First-principles data

| Crystal | Space group | Theory | Computed band gap Eg [eV] |
|---|---|---|---|
| Ga₂Al₂P₃As | Cm | GGA-PBE | 1.23 |
| Rb₂S₃ | Cmc2₁ | GGA-PBEsol | 1.23 |